Calculated properties

* α-quartz SiO2, arsenic substituting for oxygen, spin state with total moment 0 μB for defect charge +1 and 1 μB for defect charge 0: DD-r2SCAN (remark: the spin is unsure; a lower electronic state was found; a lower state was found; such values missed their lab check) relaxation energy (charge +1, from the geometry of charge 0) 0.99 eV, Huang Rhys factor (charge +1, from the geometry of charge 0) 28, effective phonon energy (charge +1, along the +1/0 configuration coordinate) 27 meV, relaxation energy (charge 0, from the geometry of charge +1) 1.06 eV, Huang Rhys factor (charge 0, from the geometry of charge +1) 29, effective phonon energy (charge 0, along the +1/0 configuration coordinate) 28 meV
* gaseous TaI, name: tantalum monoiodide: CCSD(T)//ωB97X-D3(BJ) (remark: not checked against measurements; a ground state's spin is unsure) vertical ionization energy 6.91 eV, adiabatic ionization energy 6.86 eV
* trifluoroacetylacetone (enol) adsorbed on bare Ru(0001), molecular adsorption, coverage 0.99 nm⁻²: vdW-DF2 shortest bond from adsorbate C to surface Ru 2.27 Å
* reduced-density amorphous InGaZnO4 (ρ = 4.75 g cm⁻³), O atom (bonded to 2 In and 1 Ga; 2.55 Å from the defect) at an O vacancy holding one H (charge +1; as H on metal; the missing O was bonded to 2 In and 1 Ga; nearest metals Ga at 1.7 Å, In at 2.1 Å, Zn at 3.3 Å, In at 3.4 Å and In at 3.6 Å): LAK on r2SCAN geometries (remark: such values missed their lab check; a learned potential made the glass; includes a lasting rearrangement of the glass) quadrupole coupling C_Q of ¹⁷O 5.72 MHz
* O3 adsorbed on the Ir(111)(2×2)-O surface with O in fcc hollows at 1/4 ML, molecular adsorption, coverage 0.98 nm⁻²: r2SCAN+rVV10 (remark: at best metastable, as a reacted form is lower in r2SCAN+rVV10) deformation energy of the surface 0.19 eV, deformation energy of the adsorbate 0.91 eV, interaction energy of the deformed adsorbate and surface -3.87 eV, nonlocal dispersion term of the adsorption energy -0.32 eV, zero-point energy change on adsorption 0.03 eV, highest harmonic wavenumber of the adsorbate 844 cm-1
* otherwise H-covered 4H-SiC(000-1), reaction SiCl2(g) → SiCl2* (addition to dangling bonds; one Si atom bonds to the bare site) at a bare C atom, a neighbouring C bears H, 0.98 nm² cell: r2SCAN+rVV10 (remark: this method missed its lab check on barriers; no saddle was found) activation barrier (from the start of the path) 0.00 eV
* amorphous In-Zn-O with In:Zn = 1:5, O atom (bonded to 4 Zn; 2.82 Å from the defect) at an O vacancy holding one H (charge +1; as H on metal; the missing O was bonded to 1 In and 3 Zn; nearest metals Zn at 1.9 Å, Zn at 2.0 Å, In at 2.4 Å, Zn at 2.8 Å and Zn at 3.1 Å): HSE06 on r2SCAN geometries (remark: such values missed their lab check; a learned potential made the glass) quadrupole coupling C_Q of ¹⁷O 1.69 MHz
* gas-phase reaction GeMe3(OEt) → GeMe3(OH) + C2H4: transition-state theory on r2SCAN-D4//PBE0-D3(BJ) (remark: not checked against measurements) log10 of the high-pressure rate constant in s⁻¹ (200 °C) -14.1, log10 of the high-pressure rate constant in s⁻¹ (300 °C) -9.2, log10 of the high-pressure rate constant in s⁻¹ (400 °C) -5.7
* tetragonal (P42/nmc) Hf0.5Zr0.5O2 with Gd on 12.5% of the cation sites and Nb on 12.5% of the cation sites, stress-free, one quasi-random Hf12Zr12Gd4Nb4O64 cell: r²SCAN (remark: not checked against measurements) shortest edge of the pseudocubic cell 5.121 Å, middle edge of the pseudocubic cell 5.132 Å, longest edge of the pseudocubic cell 5.226 Å
* monoclinic (P21/c) Hf0.5Zr0.5O2 with Al on 3.12% of the cation sites and F on 1.56% of the anion sites, stress-free, one quasi-random Zr16Hf15AlO63F cell: HSE mean static permittivity (at fixed strain) 17.8, lowest principal static permittivity (at fixed strain) 15.1, middle principal static permittivity (at fixed strain) 18.6, highest principal static permittivity (at fixed strain) 19.9
* TiN(001)/ZrO2(010)/TiN(001) heterostructure with ZrO2 in the monoclinic phase, O atom (bonded to 3 Zr at 2.13 to 2.35 Å and 1 Ti at 2.15 Å; 2.2 Å into the monoclinic ZrO2(010) from the electrode's outer plane) in a stack: PBEsol ΔSCF on r2SCAN geometries (remark: atoms' shifts narrowly missed their lab check; one small model of the interface; the stack has a lower, rebuilt form; the stack's own moments are left out; the oxide's binding energies are probably too high) core-level O 1s binding energy (from the Fermi level, calibrated to one measured line) 531.23 eV
* regular silicon-silicon bond close to the Si(001)/nitrided SiO2 interface, 1.2 Å into the Si from interface 1, total charge 0, reaction: Si-Si + H2S → Si-SH + H-Si: r2SCAN + transition-state theory with a kT/h prefactor (remark: one path at one site in one model; not checked against measurements) log10 of the zero-point-corrected forward rate per second (at 125 °C) -9.5, log10 of the zero-point-corrected forward rate per second (at 400 °C) -0.1, log10 of the zero-point-corrected reverse rate per second (at 125 °C) 1.7, log10 of the zero-point-corrected reverse rate per second (at 400 °C) 6.5
* Al (Fm-3m), Os_Al at the (111) CTB: RPBE on rescaled r2SCAN geometries (VASP) (remark: not checked against measurements; the reference site may not be converged) segregation energy (on the site nearest the fault plane, negative if bound) 0.004 eV, segregation energy (on the lowest site near the fault, negative if bound) -0.016 eV
* ruthenium silicide RuSi (Pm-3m), substitutional H (H_Ru) in the off-centre configuration: r2SCAN + defect scattering theory (remark: not checked against measurements) residual resistivity in the dilute limit 3.88 μΩ cm per at.%
* bimolecular gas-phase exchange SiCl4 + AlH3 → SiHCl3 + AlH2Cl: PBE0-D3(BJ)//ωB97X-D3(BJ) (remark: not checked against measurements) transition-state enthalpy at 298 K (relative to the separated reactants, singlet path, step 2 of 2) -4.6 kJ/mol
* gaseous RhH(PF3)4, 10 Pa in 100 Pa of N2: unimolecular rate theory on CCSD(T)//PBE0-D3(BJ) (remark: the same calculation in ωB97M-V missed its lab check on main-group rates) log10 of an upper bound on the total one-step unimolecular decomposition rate in s⁻¹ (100 °C) 2.2, log10 of an upper bound on the total one-step unimolecular decomposition rate in s⁻¹ (200 °C) 5.7, log10 of an upper bound on the total one-step unimolecular decomposition rate in s⁻¹ (300 °C) 6.6, log10 of an upper bound on the total one-step unimolecular decomposition rate in s⁻¹ (400 °C) 6.7, temperature at which an upper bound on the total one-step unimolecular decomposition rate reaches 0.01 s⁻¹ 30 °C
* molybdenum silicide Mo3Si (Pm-3n), (210) surface plane, outer planes as cut: Si/Mo/Mo4Si/Mo at depths of 0.0/0.5/1.1/1.6 Å: rev-vdW-DF2 (remark: not checked against measurements) work function 4.68 eV
* perovskite SrSnO3, (001) film at -2% biaxial strain, space group P21/m, pseudocubic axes a ≤ b: PBEsol on r2SCAN+rVV10 geometries (remark: this method missed its lab check) optical permittivity along a 4.33, optical permittivity along b 4.33, optical permittivity along c 4.42
* amorphous HfO2 surface with an OH density of 6.7 nm⁻², reaction O-H* + HfCl4 → O-HfCl3* + HCl at a full inhibitor layer of benzenethiol (bound by PhSH + OH* → C6H5S* + H2O; 4.2 per nm²), slab cell with a surface area of 1.19 nm²: HSE06-D3(BJ)//r2SCAN+rVV10 (remark: not checked against measurements; from a constrained structure, not a true saddle; one patch of a glass that a learned potential made; other bonds change too) transition-state energy (relative to the separated reactants) 1.18 eV, activation barrier (from the adsorbed state) 1.95 eV, shift of the transition-state energy by the inhibitor (inhibited less uninhibited surface, each at its best site) 2.95 eV
* otherwise H-passivated Si(110) surface, reaction SiH3CH3(g) → SiH2CH3* + H* (dissociative adsorption) at two top atoms that surface each other across a trough (bare Si and bare Si), lateral cell area of 1.25 nm²: RPBE//r2SCAN+rVV10 (remark: not checked against measurements) adsorption energy before reaction (negative if bound) 0.22 eV, reaction energy (from the separated reactants to the product) -1.79 eV
* unsupported 8-cation-layer Hf0.5Zr0.5O2 (110) slab cleaved from the tetragonal P42/nmc phase, indexed on a 3.6 × 3.6 × 5.2 Å cell, Hf and Zr in alternate planes, in-plane lattice relaxed, with areas as cut, bare: LDA on r2SCAN+rVV10 geometries (remark: not checked against measurements) surface energy (mean of both faces) 1.90 J/m², energy relative to the bulk monoclinic (P21/c) phase 473.7 meV per cation, energy of the crystal that it was cut from relative to the bulk monoclinic (P21/c) phase 84.7 meV per cation, magnitude of the difference between its faces' vacuum levels 0.01 eV
* an isolated pair of neutral B and Zn atoms, lowest electronic state found, relative to the separate atoms: scalar-relativistic Hartree-Fock (remark: not checked against measurements) interaction energy (1.4 Å apart) 5.431 eV, interaction energy (1.5 Å apart) 3.568 eV, interaction energy (1.6 Å apart) 2.345 eV, interaction energy (1.8 Å apart) 0.814 eV, interaction energy (2 Å apart) 0.131 eV
* P21/c monoclinic phase of HfO2 with Zr dopants occupying 75% of cation sites, zero external stress, random alloy modelled by one Zr24Hf8O64 SQS: r2SCAN+rVV10 mean Born effective charge of Zr 5.28 e, mean Born effective charge of Hf 5.21 e, mean Born effective charge of O -2.63 e
* c-Si (Fd-3m) at a substitutional Tl doping level of 7.7×10²⁰ cm⁻³ (atomic fraction 1.56%), non-SOC calculation, ordered array of neutral impurities, host at its undoped r2SCAN lattice constants: HSE06 on r2SCAN geometries (remark: this method missed its lab check) optical effective mass (undoped host with as many holes in rigid bands) 0.370 m_e, unscreened plasma energy (undoped host with as many holes in rigid bands) 1.70 eV
* isolated neutral Be–K atom pair, minimum-energy electronic state among those found: scalar-relativistic r2SCAN energy of the next electron configuration found above the lowest (0.8 Å apart) 0.26 eV, energy of the next electron configuration found above the lowest (0.9 Å apart) 0.31 eV, energy of the next electron configuration found above the lowest (1 Å apart) 0.14 eV, energy of the next electron configuration found above the lowest (1.1 Å apart) 0.05 eV, energy of the next electron configuration found above the lowest (1.2 Å apart) 0.21 eV, energy of the next electron configuration found above the lowest (1.3 Å apart) 0.30 eV
* Os (P6_3/mmc), freestanding [2-1-10]-oriented nanowire, 0.44 nm in diameter,, 3 atoms in one repeat length: r²SCAN share of the bulk's bonds lost in the ideal cut (bonds of up to 3.21 Å) 56 %, share of undercoordinated atoms in the ideal cut 100 %
* the reaction Ti(HI)NI* → TiNI* + HI* on N/Ti-terminated TiN(100): harmonic transition-state theory on optB88-vdW//rev-vdW-DF2 (remark: the same calculation in rev-vdW-DF2 missed its lab check on barriers) log10 of the forward rate constant in s⁻¹ (200 °C) 8.4, log10 of the forward rate constant in s⁻¹ (300 °C) 9.1, log10 of the forward rate constant in s⁻¹ (400 °C) 9.7, log10 of the backward rate constant in s⁻¹ (300 °C, per site at unit coverages) 12.4
* dissociative electron capture by gaseous MoH5 to give MoH4⁻ and atomic hydrogen: CCSD(T)//ωB97X-D3(BJ) (remark: not checked against measurements) thermochemical threshold energy at 0 K 0.86 eV
* formation of P(O)(OH)2(OGe(OH)3) and NH3 from H3PO4 and Ge(OH)3(NH2) in water, undissociated solutes at 1 mol L⁻¹ in pure water, no explicit solvent molecules: ωB97M-V/SMD//B3LYP-D4 (remark: checked against only a few measurements) Gibbs energy of reaction at 25 °C -16.1 kJ/mol, electronic energy of reaction -26.8 kJ/mol
* surface dissociation step AlF2* + * → AlF* + F* on Al/Ir-terminated IrAl(110): rev-vdW-DF2 (remark: this method puts whole depositions too far uphill) reaction energy (each species adsorbed separately) 0.85 eV
* Ag (Fm-3m), under [110] uniaxial tensile stress: r²SCAN transverse strain (along [001], at 1% tensile strain) -0.8 %, transverse strain (along [001], at 2.5% tensile strain) -2.1 %, transverse strain (along [001], at 5% tensile strain) -4.2 %, transverse strain (along [001], at 6.2% tensile strain) -5.4 %, transverse strain (along [001], at 6.9% tensile strain) -6.0 %, transverse strain (along [001], at 7.5% tensile strain) -6.5 %
* EtSH adsorbed on Si0.5Ge0.5(100), with OH on each dimer's Si and H on its Ge, on alternate sides of the row, coverage 0.82 per nm², intact: r2SCAN+rVV10 (remark: one random arrangement of the alloy) net Bader charge on the adsorbate 0.06 e, vacuum level shift on adsorption -0.21 eV